Calculated properties

Task: estimate the SCAN result for a freestanding sheet of Sb4S3Se3.
Answer: electron affinity 5.1 eV

Task: estimate the DFT (PBEsol) result for a freestanding sheet of HfZrS2Se2 (-1% biaxial strain in its plane).
Answer: electron affinity 5.3 eV

Task: estimate the HSE06@PBE result for a sheet of W3MoS8 (-1% uniaxial strain in its plane, at right angles to a shortest lattice vector).
Answer: electron affinity 3.5 eV

Task: estimate the r2SCAN meta-GGA result for a freestanding sheet of MgH2O2.
Answer: electron affinity 0.7 eV

Q: What does DFT (PBEsol) give for a sheet of As2Se3?
A: The electron affinity is 4.1 eV.

Task: estimate the revPBE result for a freestanding sheet of gallium chloride GaCl3 (on the lattice of ScCl3).
Answer: electron affinity 4.3 eV

Task: estimate the SCAN result for a sheet of GaGe2SbS5 (remark: doubtful).
Answer: electron affinity 4.4 eV

Task: estimate the DFT (PBEsol) result for a freestanding sheet of In6TeSSe4 (+3.2% uniaxial strain in its plane, at right angles to a shortest lattice vector, other dimensions held) (remark: doubtful).
Answer: electron affinity 4.4 eV

Q: What does DFT (PBE) give for a freestanding sheet of Sb2Te3?
A: The electron affinity is 4.4 eV.

Task: estimate the PW91 result for a freestanding sheet of platinum oxide PtO2 (-0.8% biaxial strain in its plane).
Answer: electron affinity 5.5 eV

Task: estimate the HSE06 hybrid DFT result for a freestanding sheet of SnGeSb4Te8 (+1.6% uniaxial strain in its plane, at right angles to a shortest lattice vector, other dimensions held) (remark: doubtful: the step to a band edge, which was taken from another method's bands, may not hold here).
Answer: electron affinity 5.1 eV

Task: estimate the PBE+rVV10L result for a sheet of GeSSe (on the lattice of PtSSe).
Answer: electron affinity 5.9 eV

Task: estimate the DFT-LDA result for a freestanding sheet of GeBi2Te4 (+3% biaxial strain in its plane) (remark: doubtful).
Answer: electron affinity 5.5 eV

Q: What does DFT (PBE) give for a freestanding sheet of tungsten chromium oxide WCrO6 (on the lattice of WMoO6) (remark: doubtful)?
A: The electron affinity is 7.0 eV.

Q: What does HSE06 hybrid DFT give for a freestanding sheet of HfSnSeS3 (+2% uniaxial strain along a shortest lattice vector)?
A: The electron affinity is 6.0 eV.

Task: estimate the HSE06@PBE result for a sheet of In3GaSe4 (+1% biaxial strain in its plane).
Answer: electron affinity 4.1 eV

Task: estimate the HSE06@PBE result for a freestanding sheet of bismuth bromide BiBr3.
Answer: electron affinity 3.9 eV

Task: estimate the HSE06 hybrid DFT result for a freestanding sheet of SnGeS2Se2 (remark: doubtful).
Answer: electron affinity 5.6 eV

Q: What does r2SCAN+D3(BJ) give for a sheet of Bi2Te2Se (-2% biaxial strain in its plane)?
A: The electron affinity is 4.1 eV.

Q: What does r2SCAN meta-GGA give for a freestanding sheet of Y2Sb4Te9?
A: The electron affinity is 4.2 eV.

Task: estimate the DFT (PBE) result for a freestanding sheet of WSSe (+1% biaxial strain in its plane) (remark: doubtful).
Answer: electron affinity 4.3 eV

Q: What does HSE06@PBE give for a sheet of In4N3Cl3 (remark: doubtful)?
A: The electron affinity is 4.3 eV.

Task: estimate the PBE0@PBE result for a sheet of In6Se5S (remark: doubtful).
Answer: electron affinity 3.8 eV

Task: estimate the HSE06@PBE result for a freestanding sheet of PbPS3.
Answer: electron affinity 3.8 eV